Simulation summary

MoPdAu (I4mm) / r2SCAN / wavelength (dip in reflectance) 510 nm / reflectance (dip in reflectance) 51 %
AgMgSn2Te4 (P2/m) / r²SCAN+rVV10 / wavelength (dip in reflectance) 520 nm / reflectance (dip in reflectance) 44 %